{"compound": "Ru2NbO6", "space_group": "Cmmm", "method": "DFT (r2SCAN)", "ρ_calc [g/cm3]": 6.56, "energy above the lowest-energy combination of other phases [meV per atom]": 52, "atomisation energy per atom [eV/atom]": 5.78, "density of states at the Fermi level [per eV per atom]": 0.32}
{"compound": "zirconium zinc carbide Zr3ZnC", "space_group": "Cmcm", "method": "DFT (r2SCAN)", "ρ_calc [g/cm3]": 6.56, "energy above the lowest-energy combination of other phases [meV per atom]": -21, "atomisation energy per atom [eV/atom]": 5.82, "density of states at the Fermi level [per eV per atom]": 0.62}
{"compound": "lithium yttrium tin silicide Li2Y14SnSi15", "space_group": "Pmm2", "method": "DFT (r2SCAN)", "ρ_calc [g/cm3]": 4.30, "energy above the lowest-energy combination of other phases [meV per atom]": 27, "density of states at the Fermi level [per eV per atom]": 0.42}
{"compound": "Ra3Ge2Si2Se", "space_group": "Ima2", "method": "r2SCAN+rVV10", "ρ_calc [g/cm3]": 6.03, "energy above the lowest-energy combination of other phases [meV per atom]": -12, "atomisation energy per atom [eV/atom]": 4.12}